Calculated properties

[r²SCAN] RuRb₃H₆ (space group Fm3̄m, #225), at 3 GPa: magnetization M = 0.10 μB per atom